crystal & symmetry & functional & remark & result \\
\hline
HfCrS$_3$ & No. 33 & r2SCAN & - & largest local moment 3.35 Bohr magnetons; saturation magnetization 0.00 T; energy change from FM to the most stable non-FM ordering -14 meV per magnetic atom \\
chromium(IV) fluoride (CrF$_4$) & No. 109 & r²SCAN+U & - & largest local moment 1.56 Bohr magnetons; saturation magnetization 0.00 T; energy change from FM to the most stable non-FM ordering -12 meV per magnetic atom \\
CsCuO$_3$H$_3$ & No. 63 & r²SCAN+rVV10 & - & largest local moment 0.64 Bohr magnetons; saturation magnetization 0.00 T; energy change from FM to the most stable non-FM ordering -33 meV per magnetic atom \\
Ac2Mn2O7 & Cmcm & r2SCAN & the magnetic order is undecided & largest local moment 2.38 Bohr magnetons; saturation magnetization 0.00 T; energy change from FM to the most stable non-FM ordering -20 meV per magnetic atom \\
MnFe2TcO6 & R3 & r²SCAN+U & - & largest local moment 4.05 Bohr magnetons; saturation magnetization 0.22 T; energy change from FM to the most stable non-FM ordering -254.6 meV per magnetic atom \\
V$_2$La$_2$O$_3$S$_2$ & No. 139 & r2SCAN & - & largest local moment 1.90 Bohr magnetons; saturation magnetization 0.00 T; energy change from FM to the most stable non-FM ordering -393 meV per magnetic atom \\
FeC7Br2 & P2/m & r²SCAN+rVV10 & the magnetic order is undecided & largest local moment 3.48 Bohr magnetons; saturation magnetization 0.25 T; absolute value of the spin polarization at E$_F$ 79 %; energy change from FM to the most stable non-FM ordering 0.0 meV per magnetic atom \\
orthorhombic FeMnO4Sc & Imma, #74 & r2SCAN & - & largest local moment 3.92 Bohr magnetons; saturation magnetization 0.00 T; energy change from FM to the most stable non-FM ordering -349 meV per magnetic atom \\